| formula | space group | system | theory | formation enthalpy [eV] |
|---|---|---|---|---|
| O3PtSr | No. 63 | neutral platinum-site vacancy, 30-atom supercell, referenced to the pure elements | PBEsol+D3(BJ)-ATM | 3.9 |
| C5Ta2Ti2W | No. 160 | neutral carbon-site vacancy (next to 3 Ti and 3 W), 40-atom supercell, referenced to the pure elements | DFT (PBEsol) | 0.2 |